Computed values

| Formula | Symmetry | Case | Functional | Result |
|---|---|---|---|---|
| SrPtWO6 | P312 | neutral F interstitial, 27-atom cell | HISS | theoretical maximum gap around the Fermi energy 2.756 eV; theoretical occupied-unoccupied gap 2.756 eV; net spin magnetization integrated over the cell 1 μB; largest on-site spin moment 0.648 μB |
| C3N2H4I | C2/m | two-dimensional structure, 2-layer stack | r2SCAN+D3(BJ) | effective mass of electrons 5.71 m0 |
| HfVS2Se2 | - | neutral vacant S site (next to 1 Hf and 2 V) in a sheet, 36-atom host supercell | LDA | electronic DOS in a window of about ±0.4 eV centered on the Fermi energy 0.468 states/eV per atom; spin polarization P close to the Fermi level 36.29 %; net spin magnetization integrated over the cell 7.347 μB; largest on-site spin moment 1.287 μB |
| Ba4Zn2Bi3Sb | Cm | - | PBEsol | excess enthalpy over a mechanical mixture of Cmc21 Ba2ZnBi2 and Cmc21 Ba2ZnSb2 0.371 meV/atom |